Calculations on NiTaTe<sub>2</sub> (space group Pmna, no. 53) with r²SCAN yield a calculated density of 8.66 g/cm^3, an energy relative to the most stable decomposition products of 4 meV per atom, a cohesive energy E<sub>c</sub> of 4.71 eV atom⁻¹ and a density of states at the Fermi level of 0.43 per eV per atom.